Simulation summary

Task: estimate the r2SCAN+U+rVV10 result for LiTiBr₄ [P2/m, no. 10].
Answer: mean Bader charge (Li) 0.90 e, mean Bader charge (Ti) 1.80 e and mean Bader charge (Br) -0.68 e

Task: estimate the r2SCAN result for Na₂TcH₉ [P6̄2m, no. 189].
Answer: mean Bader charge (Na) 0.88 e, mean Bader charge (Tc) 0.96 e and mean Bader charge (H) -0.30 e

Q: What does r2SCAN give for La₂Ni₄SnSb₃ [P4̄m2, no. 115]?
A: The mean Bader charge (La) is 1.53 e, the mean Bader charge (Ni) is -0.44 e, the mean Bader charge (Sn) is 0.01 e and the mean Bader charge (Sb) is -0.43 e.

Q: What does r2SCAN give for La2Ru2Sn [C2/c]?
A: The mean Bader charge (La) is 1.33 e, the mean Bader charge (Ru) is -1.09 e and the mean Bader charge (Sn) is -0.46 e.